Calculated properties

Formula	Symmetry	System	Theory	Remark	Result
ZrTiSe3Te	P3m1	V_Te^0 defect, supercell of 54 atoms	vdW-DF2	-	DOS within ~0.4 eV of EF 0.421 states/eV per atom
kyanite (Al2SiO5)	-	Mg_Al defect (site 2 of 4), substituted fraction x = 1/8	DFT-r2SCAN	-	M_tot per cell 1 μ_B; maximum local spin moment 0.120 μ_B
AgBi2O3F(010)	P21/m	film thickness 7.1 Å	HSEsol+SOC	-	EA 2.74 eV
Ga4AsBi3	P-43m	Bi_As^0 defect, 32-atom cell, μi = μi(pure element)	DFT-r2SCAN	-	defect formation energy 0.50 eV
WIrCo2	-	(010) thin film, film thickness ca. 9 Å, Miller–Bravais indices {10-10} in the hexagonal parent, Ru substitution at the outermost Ir positions	DFT-PBEsol	-	magnetic moment per atom 0.22 μ_B/atom
CaY2Rh9	C2/m	V_Rh^0 defect (site 1 of 3), 36-atom cell, μi = μi(pure element)	r2SCAN+D3(BJ)-ATM	-	defect formation energy 2.03 eV
ZrCuSn	Pnma	(010) surface, 8.6 Å film	OFR2	doubtful: it includes the strain energy of another functional's geometry	surface formation energy 1.56 J m⁻²
SrCaMg2Zn2Ge4	C222	-	vdW-DF-C09	doubtful: it includes the strain energy of another functional's geometry	E_mix (ref. SrMgZnGe2 and CaMgZnGe2, both I-4m2) 3.077 meV atom⁻¹
SrI2(010)	Pbca	film thickness 15.2 Å	HISS	-	calculated Eg^dir 4.970 eV
Cu2ZnSnS4	I-42m	Zr_Cu defect, substituted fraction x = 1/10	AM05	doubtful	M_tot per cell 0.342 μ_B; maximum local spin moment 0.075 μ_B
LiYbPb	P-6m2	(11-20) surface, 7.3 Å film	SOGGA	doubtful: it includes the strain energy of another functional's geometry	surface formation energy 0.86 J m⁻²
BaCuBSe3	C2/m	(001) surface, 7.1 Å film	DFT-HSE06	-	surface formation energy 0.11 J m⁻²
GeP	-	sheet	r2SCAN+D3(BJ)-ATM	-	EA 4.30 eV
SrCuAs	P63/mmc	Sn_As defect, Sn doping level: 6.25%	DFT-PBEsol	-	DOS within ~0.4 eV of EF 0.136 states/eV per atom
Hf3TiS4Se4	Cm	-	r2SCAN+rVV10	-	mh* (harmonic average over directions) 0.269 m_0
Mg2STe(11-20)	R3m	film thickness 12.8 Å	DFT-HSE06	-	mean nearest-neighbour distance 2.502 Å; vertical distance between the film's topmost and bottommost nuclei 11.69 Å; shortest interatomic distance 2.361 Å
Ba3ScSn2O9	P-3m1	Ge_Sn defect, substituted fraction x = 1/6	DFT-HSE06	-	energy of substitution 0.15 eV
Na3LiS4	C222	-	optB88-vdW	-	E_form -1.01 eV atom⁻¹
La2Rh3ZnSi4	P-4m2	Co_Rh defect (5-fold site), substituted fraction x = 1/12	optB88-vdW	doubtful: it includes the strain energy of another functional's geometry	energy of substitution 0.62 eV
AgCoCl3	-	V_Cl^0 defect (site 1 of 3) in a sheet, supercell of 20 atoms	HSEsol	not the ground state	calculated largest eigenvalue gap in the neighborhood of the Fermi level 2.913 eV; calculated occupied-unoccupied gap 2.913 eV; M_tot per cell 11 μ_B; maximum local spin moment 2.635 μ_B
Ti3AlO(110)	Cmcm	film thickness 8.7 Å	HSEsol	-	electron work function 3.50 eV
Y6In3O2	I4/mmm	(101) surface, 9.1 Å film	DFT-PBEsol	-	DOS within ~0.2 eV of EF 0.831 states/eV per atom
HgZn4S2Te3	Cm	neutral S vacancy (next to 4 Zn), 30-atom cell, from the pure elements	r2SCAN+D4	doubtful: it includes the strain energy of another functional's geometry	defect formation energy 3.91 eV
Rh2PtIn	P4/mmm	-	HSEsol	-	DOS within ~0.4 eV of EF 0.550 states/eV per atom
BaRh2Zn2(100)	I4/mmm	film thickness 11.2 Å	DFT-r2SCAN	-	electron work function 3.57 eV
Ba4SiCl4	C2/m	La substituting for Ba (next to 4 Cl and 2 Si), 1 in 12	PBEsol+D3	doubtful: it includes the strain energy of another functional's geometry	energy of substitution 0.30 eV
Ir2Co4Ni	Imm2	-	vdW-DF2	-	magnetic moment per atom 0.77 μ_B/atom
Be13AsTe12	P1	closely spaced dopants	rVV10	doubtful	pair interaction energy (negative = attractive) 0.053 eV
Sr4Sn2SbP3	Cm	-	DFT-r2SCAN	-	mh* (harmonic average over directions) 0.292 m_0; E_mix (ref. Sr2SnSb2 and Sr2SnP2, both Cmc21) 13.27 meV atom⁻¹
Zr2Ti2VN5	I4mm	-	DFT-r2SCAN	-	cell parameter a 3.097 Å; length of lattice vector c 21.95 Å; D_calc 6.297 g/cc; mean nearest-neighbour distance 2.116 Å; shortest interatomic distance 1.984 Å
ScPt5As	P4/mmm	-	DFT-HSE06	-	calculated band-gap energy 0.00 eV
Fe2Pt	-	(001) film, about 11 Å thick, with Ni for the outermost Fe	DFT-HSE06	-	calculated band-gap energy 0.00 eV